Calculated properties

compound  case  functional  remark  ΔE_v relative to wurtzite (anion alignment) [eV]  ΔCBM vs. wurtzite, anion alignment [eV]
Y-doped rocksalt AlN with 25% of the cation sites substituted  σ = 0, single SQS configuration, Al36Y12N48  HSE06 on r²SCAN+rVV10 geometries  not checked against measurements  0.35  0.08
vacancy-compensated Ce-doped rocksalt Zn0.67Mg0.33O (Ce on 2.08% and vacancies on 2.08% of all cation sites)  σ = 0, single SQS configuration, Zn30Mg16CeO48  HSE06 on r²SCAN+rVV10 geometries  not checked against measurements  0.16  0.59
Sr-Hf co-doped h-BN-like GaN (12.5% Sr, 12.5% Hf of cation sites), constrained to be planar  σ = 0, single SQS configuration, Ga36Sr6Hf6N48  HSE06 on r²SCAN+rVV10 geometries  not checked against measurements  -0.16  -0.07
layered hexagonal (held flat) AlN with Mg on 25% of the cation sites and V on 12.5% of the cation sites  stress-free, one quasi-random Al30Mg12V6N48 cell  HSE06 on r²SCAN+rVV10 geometries  not checked against measurements  0.05  -0.17
Sr-Si co-doped h-BN-like AlN (8.33% Sr, 8.33% Si of cation sites), constrained to be planar  σ = 0, single SQS configuration, Al40Sr4Si4N48  HSE06 on r²SCAN+rVV10 geometries  not checked against measurements  0.41  0.14
zinc blende AlN with Be on 12.5% of the cation sites and Sn on 12.5% of the cation sites  stress-free, one quasi-random Al36Be6Sn6N48 cell  HSE06 on r²SCAN+rVV10 geometries  not checked against measurements  -0.30  0.06
cubic rocksalt (B1) Al0.67Sc0.33N with magnesium and titanium substituting 4.17% and 4.17% of the cations, respectively  σ = 0, single SQS configuration, Al28Sc16Ti2Mg2N48  HSE06 on r²SCAN+rVV10 geometries  not checked against measurements  1.06  -0.57
Li-Hf co-doped h-BN-like GaN (2.08% Li, 4.17% Hf of cation sites), constrained to be planar  σ = 0, single SQS configuration, Ga45Hf2LiN48  HSE06 on r²SCAN+rVV10 geometries  not checked against measurements  0.18  -0.01
layered hexagonal (held flat) ZnO with Y on 4.17% of the cation sites and compensating vacancies on 2.08% of the cation sites  stress-free, one quasi-random Zn45Y2O48 cell  HSE06 on r²SCAN+rVV10 geometries  not checked against measurements  -0.05  0.04
Be-Ge co-doped h-BN-like GaN (16.7% Be, 16.7% Ge of cation sites), constrained to be planar  σ = 0, single SQS configuration, Ga32Be8Ge8N48  HSE06 on r²SCAN+rVV10 geometries  not checked against measurements  0.64  -0.19
In-Lu co-doped h-BN-like AlN (8.33% In, 8.33% Lu of cation sites), constrained to be planar  σ = 0, single SQS configuration, Al40In4Lu4N48  HSE06 on r²SCAN+rVV10 geometries  not checked against measurements  1.13  0.29
cubic rocksalt (B1) GaN with lithium and hafnium substituting 8.33% and 16.7% of the cations, respectively  σ = 0, single SQS configuration, Ga36Hf8Li4N48  HSE06 on r²SCAN+rVV10 geometries  not checked against measurements  -0.57  -0.24
zb-Zn0.67Mg0.33O:In with In on 12.5% of cation sites and compensating cation vacancies on 6.25%  σ = 0, single SQS configuration, Zn23Mg16In6O48  HSE06 on r²SCAN+rVV10 geometries  not checked against measurements  0.19  -0.17
Na-Y co-doped h-BN-like ZnO (4.17% Na, 4.17% Y of cation sites), constrained to be planar  σ = 0, single SQS configuration, Zn44Na2Y2O48  HSE06 on r²SCAN+rVV10 geometries  not checked against measurements  0.01  0.03
zb-Zn0.67Mg0.33O:Y with Y on 12.5% of cation sites and compensating cation vacancies on 6.25%  σ = 0, single SQS configuration, Zn23Mg16Y6O48  HSE06 on r²SCAN+rVV10 geometries  not checked against measurements  0.01  -0.07